ZnTe, H_i defect by r²SCAN+rVV10 → H binding energy (one added atom) -2.03 eV, volume change on inserting one H atom 14.6 Å3, total magnetic moment of the cell with one extra H atom relative to the pristine cell 1 μB
monoclinic Li25Zr12CN23 in Cm, No. 8 by r²SCAN → cell volume per atom 10.1 Å³ per atom
hexagonal K2Ta3Se6 in P-62m, No. 189 by r²SCAN → formation energy -1.12 eV per atom
monoclinic K2TlIn9Ga6O24 in C2/m, No. 12 by a learned potential, on slabs that it relaxed and DFT didn't → average surface energy of the equilibrium crystal shape from slabs relaxed with a machine-learned potential rather than DFT 0.76 J/m², fractional contribution of the dominant facet family to the Wulff surface area, using MLFF-relaxed rather than DFT-relaxed slabs 60 %, Wulff shape flatness (MLIP-relaxed slabs, no DFT relaxation) 2.73, Wulff shape elongation (MLIP-relaxed slabs, no DFT relaxation) 1.01, Wulff shape sphericity (MLIP-relaxed slabs, no DFT relaxation) 0.74
tetragonal BaCaSi in P4/nmm, No. 129 by r²SCAN → cell volume per atom 33.8 Å³ per atom
cubic ScAu2In in Fm-3m, No. 225 by r²SCAN → magnetic moment per atom 0.00 μB/atom
orthorhombic La6Ir3O in Cmc21, No. 36 by r²SCAN → magnetic moment per atom 0.00 μB/atom
(110) cubic ZrNi4Sn surface in F-43m, No. 216 by r²SCAN → vacuum work function 4.28 eV